Calculated properties

GGA-PBEsol gives FeCo4Al5 [P4/mmm] a volume of 11 Å³ per atom.